* SiO2(101) (α-cristobalite, 4.9 single silanols/nm²), band of the rock of CH3 bonded to C (the lower in wavenumber of 2 such; 2 modes per cell) at the reacting site after the step O-H* + Hf(MeCp)2Me(OMe) → O-Hf(MeCp)2Me* + MeOH, 1.6 nm² cell: PBEsol (remark: such values missed their lab check in r2SCAN+rVV10; the product may have lower forms) ω_harm (intensity-weighted mean) 949 1/cm